DFT results

Formula, Space group, Method, DOS(EF) (with SOC) [per eV per atom], Spin-orbit-corrected cohesive energy E_coh [eV atom⁻¹]
HfTi2NiCu2Al3, Amm2, r²SCAN, 0.42, 4.73